An O atom (bonded to 2 Si at 1.62 to 1.63 Å with an angle of 129°; 3.4 Å from the defect's centre; 2.0 Å into the amorphous SiO2 from the interface) at a Si dangling bond (backed by three Si) with added F (charge 0; 0.6 Å into the Si from the interface) in a stack of nitrided SiO2 on Si(001) was studied in r2SCAN ΔSCF on HSE06 geometries (remark: atoms' shifts narrowly missed their lab check; one small model of the interface), where its O 1s chemical shift from the average binding energy in the bulk-like region of the amorphous SiO2 in the absence of the defect equals -0.29 eV.

An O atom (of a hydroxyl; neighbours Zn at 1.97 Å (which has 4 O), In at 2.19 Å (5 O), In at 2.43 Å (4 O); H at 0.981 Å; 0.98 Å from the defect) at interstitial H (charge -1; as a hydroxyl; nearest metals Zn at 2.4 Å, In at 2.5 Å, In at 2.5 Å, In at 2.6 Å and Ga at 2.9 Å) in low-density a-InGaZnO4 model with ρ = 5.53 g·cm⁻³ was studied in LAK ΔSCF on r2SCAN geometries (remark: a learned potential made the glass; it may ionize in a larger cell; metals trap two of the electrons, and in HSE06 such forms are almost never as stable as charge +1; without the cell's charged background, about 0.2 eV higher per unit of positive charge), where its ΔBE(O 1s) relative to the O mean in the defect-free film equals 1.50 eV.